DFT results

At the r²SCAN level, La3Mg2Sb3O14 in R-3m shows an elastic stiffness C11 of 270 GPa, an elastic stiffness C12 of 95.1 GPa, an elastic stiffness C13 of 103 GPa, an elastic stiffness C33 of 304 GPa, an elastic stiffness C44 of 90.0 GPa and an elastic stiffness C14 of 5.8 GPa. According to r²SCAN, alpha-LiUO2(PO4) in P-1 has an elastic stiffness C11 of 76.3 GPa, an elastic stiffness C12 of 26.1 GPa, an elastic stiffness C13 of 50.9 GPa, an elastic stiffness C22 of 73.2 GPa, an elastic stiffness C23 of 52.8 GPa and an elastic stiffness C33 of 114 GPa. According to r²SCAN, monoclinic AuAg2 in Cm has an elastic stiffness C46 of -0.1 GPa. According to r2SCAN+U, monoclinic Fe2O5P in C2/c has an elastic stiffness C46 of -0.7 GPa. At the r²SCAN level, orthorhombic PtRhB in Pmn21 shows an elastic stiffness C44 of 73.9 GPa, an elastic stiffness C55 of 48.3 GPa and an elastic stiffness C66 of 119 GPa. At the r2SCAN+rVV10 level, monoclinic C7H6N4NiS2 in P21/c shows an elastic stiffness C11 of 66.2 GPa, an elastic stiffness C12 of 12.9 GPa, an elastic stiffness C13 of 3.6 GPa, an elastic stiffness C22 of 49.4 GPa, an elastic stiffness C23 of 7.5 GPa and an elastic stiffness C33 of 22.7 GPa. According to r²SCAN, monoclinic Ta2LaO5N in P21 has an elastic stiffness C11 of 286 GPa, an elastic stiffness C12 of 139 GPa, an elastic stiffness C13 of 119 GPa, an elastic stiffness C22 of 259 GPa, an elastic stiffness C23 of 82.3 GPa and an elastic stiffness C33 of 390 GPa. At the r²SCAN level, orthorhombic Au3Y2Ge in Pmm2 shows an elastic stiffness C44 of 43.9 GPa, an elastic stiffness C55 of 26.3 GPa and an elastic stiffness C66 of 39.6 GPa.